Simulation summary

PBE0-D3(BJ) run on gas-phase reaction Ir(CH2CHCH2)(CO)3 → Ir(CH2CHCH2)(CO)2 + CO (remark: not checked against measurements) finished: molar reaction enthalpy at 298 K = 86.1 kJ/mol, ΔS at 298 K and 1 bar = 152 J/(mol K)
r2SCAN+rVV10//PBE0-D3(BJ) run on gas-phase reaction Al(acac)I2 → Al(CH3)I2 + CH3C(O)CHCO, acac: acetylacetonate (remark: not checked against measurements) finished: molar reaction enthalpy at 298 K = 359.7 kJ/mol
optB88-vdW//PBE0-D3(BJ) run on gas-phase reaction Hf(N(CH3)2)4 → HfH(N(CH3)2)3 + CH3NCH2 (remark: not checked against measurements) finished: molar reaction enthalpy at 298 K = 182.1 kJ/mol
ωB97M(2)//PBE0-D3(BJ) run on gas-phase reaction In(NiPr2)3 → InH(NiPr2)2 + iPrN=CMe2 (remark: not checked against measurements) finished: enthalpy change of the reaction at 298 K = 66.5 kJ/mol
rev-vdW-DF2//PBE0-D3(BJ) run on gas-phase reaction NbF5 → NbF4 + F (remark: not checked against measurements) finished: molar reaction enthalpy at 298 K = 561.7 kJ/mol
r2SCAN-D4//PBE0-D3(BJ) run on gas-phase reaction Ti(OEt)4 + NH3 → Ti(NH2)(OEt)3 + EtOH (remark: not checked against measurements) finished: enthalpy change of the reaction at 298 K = 73.3 kJ/mol
r2SCAN+rVV10//PBE0-D3(BJ) run on the gas-phase reaction cyclo[C(CH3)CH2CH2CHCHCH] → cyclo[C(CH3)CHCH2CHCHCH] + H (remark: not checked against measurements) finished: molar reaction enthalpy at 298 K = 291.3 kJ/mol
r2SCAN-D4//PBE0-D3(BJ) run on the gas-phase reaction TiCp(OMe)3 + SiH4 → TiCpH(OMe)2 + SiH3(OMe) (remark: not checked against measurements) finished: enthalpy change of the reaction at 298 K = 52.9 kJ/mol
rev-vdW-DF2//PBE0-D3(BJ) run on gas-phase reaction Ti(N(CH3)2)4 → TiH(N(CH3)2)3 + CH3NCH2 (remark: not checked against measurements) finished: molar reaction enthalpy at 298 K = 185.3 kJ/mol
ωB97M-V//ωB97X-D3(BJ) run on gas-phase ligand exchange Si(CH3)3(N(CH3)2) + SiH3N(CH3)2 → Si(CH3)2(N(CH3)2)2 + SiH3CH3 (remark: not checked against measurements) finished: ΔH of reaction at 298 K = -19.7 kJ/mol, Gibbs free energy of reaction at 100 °C and 1 bar = -10.2 kJ/mol, Gibbs free energy of reaction at 200 °C and 1 bar = -7.2 kJ/mol, Gibbs free energy of reaction at 300 °C and 1 bar = -4.2 kJ/mol, Gibbs free energy of reaction at 400 °C and 1 bar = -1.0 kJ/mol
PBE0-D3(BJ)//ωB97X-D3(BJ) run on the gas-phase ligand exchange ScBr3 + Zn(C2H5)2 → Sc(C2H5)Br2 + Zn(C2H5)Br (remark: not checked against measurements) finished: ΔH of reaction at 298 K = 16.4 kJ/mol
PBE0-D3(BJ)//ωB97X-D3(BJ) run on gas-phase reaction HfCpCl3 + Si(NH2)4 → Hf(NH2)CpCl2 + SiCl(NH2)3, second reactant: a molecular model of an amino group; surface modeled: silicon nitride (remark: not checked against measurements; the pair has a much lower bound form, so the molecule may stay on the site instead) finished: ΔH of reaction at 298 K = 42.5 kJ/mol
ωB97M(2)//PBE0-D3(BJ) run on gas-phase reaction SiH3OCH(CH2N(CH3)2)(CH3) → CH3N(CH2)CH3 + SiH3OCHCH3 (remark: not checked against measurements) finished: molar reaction enthalpy at 298 K = 339.7 kJ/mol
PW6B95-D3(BJ)//ωB97X-D3(BJ) run on addition reaction RuO₄ + SiH₄ → RuH(O)₃(SiH₃O) in the gas phase (remark: not checked against measurements; a species has a lower, rearranged form) finished: ΔH of reaction at 298 K = 11.8 kJ/mol
ωB97M-V//ωB97X-D3(BJ) run on the gas-phase ligand exchange SiHCl3 + AlI3 → SiCl3I + AlHI2 (remark: not checked against measurements) finished: ΔH of reaction at 298 K = 69.3 kJ/mol, Gibbs free energy of reaction at 100 °C and 1 bar = 66.0 kJ/mol, Gibbs free energy of reaction at 200 °C and 1 bar = 64.7 kJ/mol, Gibbs free energy of reaction at 300 °C and 1 bar = 63.3 kJ/mol, Gibbs free energy of reaction at 400 °C and 1 bar = 61.8 kJ/mol
ωB97M(2)//PBE0-D3(BJ) run on the gas-phase reaction SiCl3OC(CH3)(CHC(CH3)(O)) → CH3C(O)CHCCH2 + SiCl3OH (remark: not checked against measurements) finished: molar reaction enthalpy at 298 K = 129.0 kJ/mol
PBE0-D3(BJ)//ωB97X-D3(BJ) run on gas-phase reaction MoOCl4 + Si(OCH3)(OSiH3)3 → MoO(OSi(OSiH3)3)Cl3 + CH3Cl, second reactant: a molecular model of a methoxy group; surface modeled: silica (remark: not checked against measurements; the new group bends back onto the metal, which a surface may not allow) finished: ΔH of reaction at 298 K = -56.2 kJ/mol
r2SCAN-D4//PBE0-D3(BJ) run on the gas-phase reaction Ti(NEtMe)4 + H2S → Ti(NEtMe)3(SH) + HNEtMe (remark: not checked against measurements) finished: enthalpy change of the reaction at 298 K = -46.0 kJ/mol
r2SCAN-D4//ωB97X-D3(BJ) run on gas-phase reaction HfCp2Cl2 + Si(OH)(NH2)3 → Hf(OSi(NH2)3)CpCl2 + CpH, second reactant: a molecular model of a silanol on nitride; surface modeled: silicon nitride (remark: not checked against measurements) finished: ΔH of reaction at 298 K = -27.9 kJ/mol
PBE0-D3(BJ) run on gas-phase reaction YCp3 + NH3 → YCp2(NH2) + CpH (remark: not checked against measurements) finished: enthalpy change of the reaction at 298 K = 86.1 kJ/mol, reaction entropy change at 298 K, 1 bar = 53 J/(mol K)
CCSD(T)//ωB97X-D3(BJ) run on ligand-exchange pathway from InCl₃ + BH₃ to InHCl₂ + BH₂Cl in the gas phase (remark: not checked against measurements) finished: ΔH of reaction at 298 K = -6.2 kJ/mol
CCSD(T)//PBE0-D3(BJ) run on gas-phase reaction BiH2(SiMe3) → BiH + SiHMe3 (remark: not checked against measurements; spin-orbit coupling is treated only roughly) finished: enthalpy change of the reaction at 298 K = 38.7 kJ/mol
ωB97M(2)//PBE0-D3(BJ) run on gas-phase reaction In(iPr-fmd)3 + H2O → In(OH)(iPr-fmd)2 + HiPr-fmd, iPr-fmd: N,N'-diisopropylformamidinato (remark: not checked against measurements) finished: enthalpy change of the reaction at 298 K = 55.4 kJ/mol
ωB97M(2)//PBE0-D3(BJ) run on gas-phase reaction TeI2 + H2O → TeI(OH) + HI (remark: not checked against measurements) finished: enthalpy change of the reaction at 298 K = 93.7 kJ/mol
PBE0-D3(BJ) run on gas-phase reaction TeH(NEt2) → Te + HNEt2 (remark: not checked against measurements; spin-orbit coupling is treated only roughly) finished: enthalpy change of the reaction at 298 K = 54.6 kJ/mol, reaction entropy change at 298 K, 1 bar = 124 J/(mol K)
PW6B95-D3(BJ)//ωB97X-D3(BJ) run on gas-phase abstraction Ru(cymene)(chd) + H → Ru(cyclo[CH2CHCHCHCHCH])(cymene) + H2, chd: 1,3-cyclohexadiene, cymene: p-cymene (remark: the same calculation in ωB97M-V missed its lab check on transition metals' reaction enthalpies) finished: ΔH of reaction at 298 K = -82.7 kJ/mol
r2SCAN-D4//ωB97X-D3(BJ) run on gas-phase ligand exchange Pt(MeCp)(CH3)3 + Al(CH3)3 → Pt(CH3)4 + Al(MeCp)(CH3)2 (remark: not checked against measurements) finished: ΔH of reaction at 298 K = 118.1 kJ/mol
PBE0-D3(BJ) run on the gas-phase reaction SiI3N(CH3)2 → SiIN(CH3)2 + I2 (remark: not checked against measurements) finished: molar reaction enthalpy at 298 K = 275.1 kJ/mol, ΔS at 298 K and 1 bar = 157 J/(mol K)
ωB97M(2)//PBE0-D3(BJ) run on the gas-phase reaction HfEt4 + H2O → HfEt3(OH) + C2H6 (remark: not checked against measurements) finished: enthalpy change of the reaction at 298 K = -199.1 kJ/mol
PW6B95-D3(BJ)//ωB97X-D3(BJ) run on gas-phase silylation Mo(CH2CHCH2)Cp(CO)2 + SiH4 → Mo(SiH3)Cp(CO)2 + CH3CHCH2 (remark: not checked against measurements) finished: ΔH of reaction at 298 K = 38.3 kJ/mol
CCSD(T)//PBE0-D3(BJ) run on the gas-phase reaction TeH(NEtMe) → TeH2 + MeN=CHMe (remark: not checked against measurements) finished: enthalpy change of the reaction at 298 K = 21.8 kJ/mol
ωB97M-V//ωB97X-D3(BJ) run on the gas-phase ligand exchange HfCl4 + BH3 → HfHCl3 + BH2Cl (remark: not checked against measurements) finished: ΔH of reaction at 298 K = 96.1 kJ/mol, Gibbs free energy of reaction at 100 °C and 1 bar = 85.5 kJ/mol, Gibbs free energy of reaction at 200 °C and 1 bar = 82.6 kJ/mol, Gibbs free energy of reaction at 300 °C and 1 bar = 79.6 kJ/mol, Gibbs free energy of reaction at 400 °C and 1 bar = 76.5 kJ/mol